First-principles data

r2SCANh gives LiLa3SnS7 (lithium lanthanum tin sulfide) (P6_3) a calculated E_g (direct) of 3.38 eV, a calculated band gap including spin-orbit coupling of 3.12 eV, a mass density of 4.53 g/cm³ and a formation energy with respect to competing phases of -23 meV/atom. Experimentally, it has a band gap of 2.4 eV (hexagonal) and a density of 4.631 g/cm³ (hexagonal, calculated from X-ray cell).
r²SCAN gives Y4MnFe3O12 (yttrium manganese iron oxide) (P2_1/c) a maximum local magnetic moment of 3.79 μB, a magnetisation μ_0M of 0.00 T and an energy gain of the FM state over the most stable alternative spin configuration of -169 meV per magnetic atom.
r2SCAN+D4 predicts that NbO2F (Amm2) has a volume per atom of 15.4 Å³/atom.
LDA gives SrPb2(PF6)F5 (P1) a calculated band-gap energy of 4.29 eV.
HSEsol predicts that RbNbBr6 (rubidium niobium bromide) (F-43m) has a calculated E_g (direct) of 2.31 eV, a mass density of 3.77 g/cm³ and a formation energy with respect to competing phases of 5 meV/atom.
r²SCAN gives Hf2MoGe2 (P4/mbm) a magnetic moment of 0.00 Bohr magnetons per atom.
r2SCAN+D3 gives I (I4/mmm) an E_f of 0.13 eV/atom.
r2SCAN+U predicts that TlFe(SO4)2 (C2/m) has a mass density of 4.07 g/cm³ and a formation energy with respect to competing phases of 26 meV/atom.
r²SCAN predicts that Ta3GaC2 (tantalum gallium carbide) (P6_3/mmc) has an E_f of -0.64 eV/atom.
r2SCAN+rVV10 gives Cs3AuO2 (cesium gold oxide) (Ibam) a calculated E_g (direct) of 1.89 eV.
r2SCAN+rVV10 gives CsBiO2 (cesium bismuth oxide) (C2/c) a mass density of 6.63 g/cm³, a formation energy with respect to competing phases of -28 meV/atom and a cohesive energy of the solid of 3.76 eV/atom.
r2SCAN+U gives CaSnO3 (R-3) a mass density of 5.14 g/cm³ and a formation energy with respect to competing phases of 13 meV/atom. In experiments on CaSnO3 (perovskite type, Pnma), the density is 5.572 g/cm³ (X-ray cell volume).
HSE06 gives LaBO3 (R3m) a calculated E_g (direct) of 6.44 eV.
r²SCAN predicts that Al2SiCN2 (P3m1) has an E_f of -1.15 eV/atom.
r²SCAN predicts that CsHg4As3 (P4/mmm) has an E_f of -0.03 eV/atom.
r²SCAN gives ordered BaMg0.5Zn0.5Ge (P-4m2) an E_f of -0.58 eV/atom.